[DFT (r2SCAN)] safflorite (CoAs2) (space group Pnnm, No. 58): average Bader volume per Co atom = 11.0 Å3, average Bader volume per As atom = 17.6 Å3
[r2SCAN+rVV10] YBi (space group P6_3/mmc, No. 194): average Bader volume per Y atom = 17.7 Å3, average Bader volume per Bi atom = 46.3 Å3
[DFT (r2SCAN)] Na2Sr(CO3)2 (space group R-3, No. 148): average Bader volume per Na atom = 8.5 Å3, average Bader volume per Sr atom = 17.7 Å3, average Bader volume per C atom = 3.3 Å3, average Bader volume per O atom = 16.7 Å3
[DFT (r2SCAN)] ThNi (space group Pnma, No. 62): average Bader volume per Th atom = 24.3 Å3, average Bader volume per Ni atom = 18.6 Å3
[DFT (r2SCAN)] TiNbSnC (space group P-3m1): average Bader volume per Ti atom = 10.0 Å3, average Bader volume per Nb atom = 13.8 Å3, average Bader volume per Sn atom = 25.0 Å3, average Bader volume per C atom = 12.8 Å3
[r2SCAN+rVV10] CH2ClHgN5 (space group P2_1/c, No. 14): average Bader volume per Hg atom = 20.8 Å3, average Bader volume per C atom = 4.7 Å3, average Bader volume per N atom = 12.1 Å3, average Bader volume per H atom = 2.6 Å3, average Bader volume per Cl atom = 28.1 Å3
[DFT (r2SCAN)] Rb2InNpO6 (space group Fm-3m, No. 225): average Bader volume per Rb atom = 21.1 Å3, average Bader volume per In atom = 11.9 Å3, average Bader volume per Np atom = 13.0 Å3, average Bader volume per O atom = 13.8 Å3
[DFT (r2SCAN)] Sc4IrZn2Ga (space group R-3m, No. 166): average Bader volume per Sc atom = 11.3 Å3, average Bader volume per Ir atom = 30.4 Å3, average Bader volume per Zn atom = 20.7 Å3, average Bader volume per Ga atom = 26.1 Å3
[r2SCAN+rVV10] CuGa5Te8 (space group P-42m, No. 111): average Bader volume per Cu atom = 16.9 Å3, average Bader volume per Ga atom = 18.3 Å3, average Bader volume per Te atom = 38.5 Å3
[DFT (r2SCAN)] Pd3S (space group Cmcm, No. 63): average Bader volume per Pd atom = 16.1 Å3, average Bader volume per S atom = 14.7 Å3
[DFT (r2SCAN)] Ni5Si3 (space group I4cm): average Bader volume per Ni atom = 11.5 Å3, average Bader volume per Si atom = 11.0 Å3
[DFT (r2SCAN)] Ba6IrIn2 (space group P21/c): average Bader volume per Ba atom = 39.4 Å3, average Bader volume per Ir atom = 39.5 Å3, average Bader volume per In atom = 69.4 Å3
[DFT (r2SCAN)] TaCuGa (space group Amm2): average Bader volume per Ta atom = 16.2 Å3, average Bader volume per Cu atom = 12.5 Å3, average Bader volume per Ga atom = 13.9 Å3
[DFT (r2SCAN)] Ba3W2O9 (space group R-3m, No. 166): average Bader volume per Ba atom = 21.6 Å3, average Bader volume per W atom = 8.8 Å3, average Bader volume per O atom = 13.0 Å3
[r2SCAN+rVV10] C16H13ClFN3O2S (space group P-1, No. 2): average Bader volume per C atom = 9.9 Å3, average Bader volume per H atom = 6.3 Å3, average Bader volume per O atom = 18.0 Å3, average Bader volume per N atom = 14.3 Å3, average Bader volume per S atom = 5.3 Å3, average Bader volume per Cl atom = 28.0 Å3
[DFT (r2SCAN)] Ca3Pd9GeB2 (space group P-3m1, No. 164): average Bader volume per Ca atom = 13.2 Å3, average Bader volume per Pd atom = 20.5 Å3, average Bader volume per Ge atom = 17.5 Å3, average Bader volume per B atom = 6.6 Å3